Simulation summary

At the RPBE + harmonic transition-state theory on rescaled r2SCAN geometries and vibrations level, N diffusing interstitially in titanium silicide TiSi2 (Cmcm) (along [001], the fastest diffusion direction) (remark: not checked against measurements; an unconverged hop may be higher) shows a log₁₀ D (D in m²/s) at 100 °C of -19.5, a log₁₀ D (D in m²/s) at 400 °C of -13.4, a log₁₀ D (D in m²/s) at 800 °C of -10.6, an activation energy for diffusion from the Arrhenius slope at 400 °C of 1.01 eV and a common logarithm of the diffusion frequency factor D₀ in m²/s at 400 °C of -5.8.
At the RPBE + harmonic transition-state theory on rescaled r2SCAN geometries and vibrations level, F diffusing interstitially in titanium aluminum carbide Ti2AlC (P63/mmc) (along [001], the slowest diffusion direction) (remark: not checked against measurements; one saddle of the network is mostly a move of host atoms, with an assumed prefactor) shows a log₁₀ D (D in m²/s) at 100 °C of -72.1, a log₁₀ D (D in m²/s) at 400 °C of -42.3, a log₁₀ D (D in m²/s) at 800 °C of -28.6, an activation energy for diffusion from the Arrhenius slope at 400 °C of 4.94 eV and a common logarithm of the diffusion frequency factor D₀ in m²/s at 400 °C of -5.3.
At the RPBE + harmonic transition-state theory on rescaled r2SCAN geometries and vibrations level, He diffusing interstitially in Pt (Fm-3m) (remark: not checked against measurements; run without spin, though r2SCAN would give the crystal moments; in at least one functional the barrier is too small to resolve; rough, as the barrier is comparable to kT; most of the impurity would be trapped at vacancies, so a measured diffusivity would be lower) shows a log₁₀ D (D in m²/s) at 100 °C of -6.8, a log₁₀ D (D in m²/s) at 400 °C of -6.9, a log₁₀ D (D in m²/s) at 800 °C of -6.9, an activation energy for diffusion from the Arrhenius slope at 400 °C of 0.00 eV and a common logarithm of the diffusion frequency factor D₀ in m²/s at 400 °C of -6.9.
At the r2SCAN+rVV10 + harmonic transition-state theory on rescaled r2SCAN geometries and vibrations level, N migration by the interstitial mechanism in Ti (P63/mmc) (in the fastest direction, within the (001) plane) (remark: the same calculation in r2SCAN missed its lab check on diffusivities) shows a log₁₀ D (D in m²/s) at 100 °C of -39.5, a log₁₀ D (D in m²/s) at 400 °C of -24.4, a log₁₀ D (D in m²/s) at 800 °C of -17.3, an activation energy for diffusion from the Arrhenius slope at 400 °C of 2.51 eV and a common logarithm of the diffusion frequency factor D₀ in m²/s at 400 °C of -5.6.
According to PBEsol + harmonic transition-state theory on rescaled r2SCAN geometries and vibrations, Ar diffusing interstitially in OsAl intermetallic (Pm-3m) (remark: not checked against measurements; the small cell strains the interstitial, raising its energy; the small cell strains the saddle, raising its energy; most of the impurity would be trapped at vacancies, so a measured diffusivity would be lower) has a log₁₀ D (D in m²/s) at 100 °C of -11.9, a log₁₀ D (D in m²/s) at 400 °C of -9.8, a log₁₀ D (D in m²/s) at 800 °C of -8.8, an activation energy for diffusion from the Arrhenius slope at 400 °C of 0.35 eV and a common logarithm of the diffusion frequency factor D₀ in m²/s at 400 °C of -7.1.
According to PBEsol + harmonic transition-state theory on rescaled r2SCAN geometries and vibrations, F migration by the interstitial mechanism in TiTaN2 (I41/amd) (in the slowest direction, nearly isotropic) (remark: not checked against measurements; the real crystal is probably full of vacancies, unlike this ideal one; most of the impurity would be trapped at vacancies, so a measured diffusivity would be lower) has a log₁₀ D (D in m²/s) at 100 °C of -18.7, a log₁₀ D (D in m²/s) at 400 °C of -13.5, a log₁₀ D (D in m²/s) at 800 °C of -11.1, an activation energy for diffusion from the Arrhenius slope at 400 °C of 0.86 eV and a common logarithm of the diffusion frequency factor D₀ in m²/s at 400 °C of -7.1.
According to RPBE + harmonic transition-state theory on rescaled r2SCAN geometries and vibrations, He diffusing interstitially in ruthenium oxide RuO2 (P42/mnm) (along the slowest direction, in the (001) plane) (remark: not checked against measurements; run without spin, though r2SCAN would give the crystal moments; rough, as the barrier is comparable to kT) has a log₁₀ D (D in m²/s) at 100 °C of -26.1, a log₁₀ D (D in m²/s) at 400 °C of -17.4, a log₁₀ D (D in m²/s) at 800 °C of -13.4, an activation energy for diffusion from the Arrhenius slope at 400 °C of 1.44 eV and a common logarithm of the diffusion frequency factor D₀ in m²/s at 400 °C of -6.7.
According to r2SCAN + harmonic transition-state theory, F diffusing interstitially in molybdenum nitride MoN (Pnma) (along [100], the slowest diffusion direction) (remark: not checked against measurements; the small cell strains the saddle, raising its energy; most of the impurity would be trapped at vacancies, so a measured diffusivity would be lower) has a log₁₀ D (D in m²/s) at 100 °C of -40.7, a log₁₀ D (D in m²/s) at 400 °C of -25.1, a log₁₀ D (D in m²/s) at 800 °C of -17.8, an activation energy for diffusion from the Arrhenius slope at 400 °C of 2.59 eV and a common logarithm of the diffusion frequency factor D₀ in m²/s at 400 °C of -5.7.
According to r2SCAN + harmonic transition-state theory, H diffusing interstitially in Ta (P42/mnm) (excluding tunneling effects, slowest principal axis of D, little anisotropy) (remark: this method missed its lab check on activation energies) has a log₁₀ D (D in m²/s) at 100 °C of -12.9, a log₁₀ D (D in m²/s) at 400 °C of -9.8, a log₁₀ D (D in m²/s) at 800 °C of -8.5, an activation energy for diffusion from the Arrhenius slope at 400 °C of 0.50 eV and a common logarithm of the diffusion frequency factor D₀ in m²/s at 400 °C of -6.1.
According to r2SCAN+rVV10 + harmonic transition-state theory on rescaled r2SCAN geometries and vibrations, Cl diffusing interstitially in tantalum aluminum carbide Ta2AlC (P63/mmc) (direction of maximum diffusivity, which lies in the (001) plane) (remark: not checked against measurements) has a log₁₀ D (D in m²/s) at 100 °C of -38.7, a log₁₀ D (D in m²/s) at 400 °C of -24.0, a log₁₀ D (D in m²/s) at 800 °C of -17.3, an activation energy for diffusion from the Arrhenius slope at 400 °C of 2.43 eV and a common logarithm of the diffusion frequency factor D₀ in m²/s at 400 °C of -5.9.
According to RPBE + harmonic transition-state theory on rescaled r2SCAN geometries and vibrations, F diffusing interstitially in tantalum nitride TaN (P-62m) (kick-out of N by F en route, slow direction, weak anisotropy) (remark: not checked against measurements; a lower path may have been missed) has a log₁₀ D (D in m²/s) at 100 °C of -60.7, a log₁₀ D (D in m²/s) at 400 °C of -36.2, a log₁₀ D (D in m²/s) at 800 °C of -24.8, an activation energy for diffusion from the Arrhenius slope at 400 °C of 4.08 eV and a common logarithm of the diffusion frequency factor D₀ in m²/s at 400 °C of -5.6.
At the PBEsol + harmonic transition-state theory on rescaled r2SCAN geometries and vibrations level, a single O atom inserted into amorphous TaB2 (without quantum tunnelling, averaged across cells) (remark: not checked against measurements; a saddle's energy may be too low, if the glass itself settled; a most stable site has a host atom moved to another place, and a lower one may have been missed; one hop may have a higher saddle; an unconverged hop may be higher; for H in metallic glasses such barriers are mostly above the measured ones; a learned potential made the glass; may be off by several orders of magnitude) shows a log₁₀(D/m² s⁻¹) at 25 °C of -57.8, a log₁₀(D/m² s⁻¹) at 100 °C of -47.5 and a log₁₀(D/m² s⁻¹) at 400 °C of -29.4.